DFT results

Task: estimate the rev-vdW-DF2 result for solid La(C17H29)2(BH4) (C17H29 has SMILES CC(C)(C)c1cc(C(C)(C)C)[c-](C(C)(C)C)c1) (molecular crystal, space group C2/c, 2 formula units per primitive cell, hypothetical packing copied from the Dy analogue).
Answer: average La-C bond distance 2.833 angstrom, average La-B bond distance 2.848 angstrom, nearest B–H distance between neighboring molecules 2.69 angstrom, min. intermol. H-H dist. 2.07 angstrom and nearest C–B distance between neighboring molecules 3.70 angstrom